At the r2SCAN+rVV10 shifted to the HSE06 gap level, monoclinic Ba4BiAsI2 in P2/m shows a refractive index for 589 nm light polarised parallel to the b-axis of 2.79, a refractive index for 589 nm light polarised parallel to the c-axis of 2.83 and a RI (589 nm, ⊥ bc plane) of 2.88.
According to r2SCAN+rVV10, trigonal Cs2Tl12O7 in P-3 has a Cs 5p orbital occupancy per atom of 5.8, a normalized first moment of the occupied Cs 5p projected density of states about the VBM of -8.32 eV, a Tl 6s orbital occupancy per atom of 1.6, a normalized first moment of the occupied Tl 6s projected density of states about the VBM of -4.11 eV, a Tl 6p orbital occupancy per atom of 1.0 and a normalized first moment of the occupied Tl 6p projected density of states about the VBM of -2.67 eV.